Calculated properties

a-Zr0.37La0.36Hf0.27OxNy (N/(N+O) = 0.3) | r2SCAN+rVV10 (remark: a learned potential made the glass; this method failed its lab check; its conductivities tend to be low) | Allen-Feldman thermal conductivity at 300 K 0.763 W/(m K) | thermal diffusivity at 300 K 0.343 mm²/s
a-Sn0.58In0.24Ga0.18O1.79 | r2SCAN+rVV10 (remark: a learned potential made the glass; this method failed its lab check; its conductivities tend to be low) | Allen-Feldman thermal conductivity at 300 K 0.794 W/(m K) | thermal diffusivity at 300 K 0.323 mm²/s